wurtzite AlN, Mg_Al-B_Al complex, charge +1, spin 1, about Cs symmetry, nucleus: N with 3 Al at 1.91 Å and 1 Mg at 2.35 Å, 5.21 Å from the atom with the most spin | HSE06 | ¹⁴N A-tensor eigenvalue of smallest magnitude -7.48 MHz | ¹⁴N principal hyperfine coupling constant (middle by magnitude) -7.48 MHz | ¹⁴N hyperfine A-tensor eigenvalue with the largest absolute value 40.1 MHz | core polarisation term of the ¹⁴N isotropic HFCC -15.7 MHz